compound  system  theory  remark  adsorption energy (negative if bound) [eV]  change in adsorption energy from the clean surface (positive if weaker) [eV]
CH3OH adsorbed on Ru(0001) precovered with 9.8 CO per nm²  1.02 nm² cell  r2SCAN+rVV10//rev-vdW-DF2  the same calculation in rev-vdW-DF2 missed its lab check on clean surfaces  -1.21  -0.30